DFT results

Crystal, Symmetry, Case, Method, Remark, Δγ per 1% of sites (dilute random solution estimate) [mJ/m²]
Ru, P63/mmc, Sc on Ru's site at the I1 stacking fault on (0001), r²SCAN, this method missed its lab check; the reference site may not be converged, -17.7